Calculated properties

With HSE06 ΔSCF on r2SCAN+rVV10 geometries, we obtain for a surface Hf atom (bonded to 6 O, and to O of the adsorbate; 2.3 Å below the adsorbate-free surface's top heavy atom; one of 2 alike) beside intact adsorbed MeCHO on amorphous HfO2 surface at a coverage of 6.7 OH per nm² (surface coverage 0.84 nm⁻²) (remark: its lab check passed, but had no case like this; one small patch, and a learned potential made the glass; a bond of the surface opens; less sure for a transition metal in a compound) a Hf 4f7/2 binding energy shift relative to the substrate peak of 0.46 eV.